Computed values

Formula & Case & Functional & Remark & Result \\
\hline
hafnium at the coincidence-lattice interface of copper (111) with the aluminum-terminated (0001) face of α-phase Al2O3 & most stable interstitial configuration, interfacial area of 0.72 nm² per solute, 13:4 surface-cell matching, rotated 13.9°, strains of -4.2% and -4.2% applied to Al2O3 & r2SCAN meta-GGA & not checked against measurements; an idealized interface, with no sites tried inside the Al2O3; the cell's two interfaces act on each other across the thin layer & segregation energy relative to a substitutional site in bulk Cu (negative = favorable segregation) -1.18 eV \\
Ni at the fcc Cu Σ7 (321)[-111] symmetric tilt GB & solute swapped for a Cu atom 3.5 Å from the plane of the boundary, one per 0.96 nm² of boundary area & r2SCAN meta-GGA & this method missed its lab check & segregation energy relative to a substitutional site in bulk Cu (negative = favorable segregation) 0.05 eV \\
F at the coincidence interface of Cu(111) with Ta-terminated trigonal Ta2N(0001) & substituting on the most compressed Cu site, one solute atom per 0.72 nm², matched at 13:9 surface cells, rotated by 13.9°, Ta2N strained by -1.2% and -1.2% & r2SCAN meta-GGA & not checked against measurements; an idealized interface, with no sites tried inside the Ta2N & segregation energy relative to a substitutional site in bulk Cu (negative = favorable segregation) -1.18 eV \\
V segregant at the Ta-terminated Cu(111)/WC-type TaN(0001) coincidence interface & substituting on the most compressed Cu site, one solute atom per 0.66 nm², matched at 4:3 surface cells, rotated by 30°, TaN strained by -0.6% and -0.6% & r2SCAN meta-GGA & not checked against measurements; an idealized interface, with no sites tried inside the TaN & segregation energy relative to a substitutional site in bulk Cu (negative = favorable segregation) -0.13 eV \\
P at the Cu(111)/h-BN interface (coherent, 2 BN layers) & 0.66 nm² of interface per solute atom, surface cell ratio 1:1, relative rotation 0°, residual BN strain 0.7% / 0.7% & rev-vdW-DF2 & not checked against measurements; an idealized interface, with no sites tried inside the BN & energy change on moving the solute from a substitutional site in bulk Cu to the most stable segregation site -0.84 eV \\
F at the coincidence interface of Cu(111) with Si-terminated 3C-SiC(111) & substituting on the most open Cu site, one solute atom per 0.72 nm², matched at 13:9 surface cells, rotated by 13.9°, SiC strained by -1.4% and -1.4% & r2SCAN meta-GGA & not checked against measurements; an idealized interface, with no sites tried inside the SiC; the solute relaxes over 1 Å off that site & segregation energy relative to a substitutional site in bulk Cu (negative = favorable segregation) -1.90 eV \\
Pt at the coincidence interface of Cu(111) with O-terminated α-quartz SiO2(0001) & one solute atom per 0.66 nm², matched at 4:1 surface cells, rotated by 0°, SiO2 strained by 2.8% and 2.8% & DFT (PBEsol) & not checked against measurements; an idealized interface, with no sites tried inside the SiO2 & energy change on moving the solute from a substitutional site in bulk Cu to the most stable segregation site 0.05 eV \\
interfacial Mg at coincident Cu(111)/w-AlN(000-1) (N-terminated) & most open Cu site, solute density 1/0.72 nm⁻², coincidence cell 13:9, twist 13.9°, ε(AlN) = -2.2%, -2.2% & r2SCAN meta-GGA & not checked against measurements; an idealized interface, with no sites tried inside the AlN; the cell's two interfaces act on each other across the thin layer & segregation energy relative to a substitutional site in bulk Cu (negative = favorable segregation) -1.36 eV \\
S-segregated Cu(111)/Mo(110) coincidence interface & solute on the most compressed Cu site, 1 solute per 1.11 nm², 10:8 surface-cell match, 5.3° rotation, Mo strained 0.3% and -1.7% & r2SCAN meta-GGA & not checked against measurements; an idealized interface, with no sites tried inside the Mo & segregation energy relative to a substitutional site in bulk Cu (negative = favorable segregation) -0.04 eV \\
Cr-segregated Cu(111)/Ru(0001) coincidence interface & solute coverage 1 atom per 0.72 nm², 13:12 coincidence cell, 16.1° rotation, Ru strained -2.7% and -2.7% & DFT (PBEsol) & not checked against measurements; an idealized interface, with no sites tried inside the Ru & energy change on moving the solute from a substitutional site in bulk Cu to the most stable segregation site -0.42 eV \\
rhodium at the coincidence-lattice interface of copper (111) with the (0001) face of β-phase Si3N4 & 0.50 nm² of interface per solute atom, surface cell ratio 9:1, relative rotation 0°, residual Si3N4 strain -0.3% / -0.3% & RPBE & not checked against measurements; an idealized interface, with no sites tried inside the Si3N4 & energy change on moving the solute from a substitutional site in bulk Cu to the most stable segregation site -0.30 eV \\
Pd at the coincidence interface of Cu(111) with Ti(0001) & substituting on the most compressed Cu site, one solute atom per 0.66 nm², matched at 4:3 surface cells, rotated by 30°, Ti strained by -0.6% and -0.6% & r2SCAN meta-GGA & not checked against measurements; an idealized interface, with no sites tried inside the Ti & segregation energy relative to a substitutional site in bulk Cu (negative = favorable segregation) -0.01 eV \\
P at the Cu(111)/TiN(111) coincidence interface with Ti-terminated TiN & most stable interstitial configuration, interfacial area of 0.66 nm² per solute, 4:3 surface-cell matching, rotated 30°, strains of -2.4% and -2.4% applied to TiN & r2SCAN meta-GGA & not checked against measurements; an idealized interface, with no sites tried inside the TiN & segregation energy relative to a substitutional site in bulk Cu (negative = favorable segregation) -0.55 eV \\